rhombohedral SnPbSe$_2$ (R$\bar{3}$m, #166)
functional: DFT-PBEsol
volume: 27.4 Å³/atom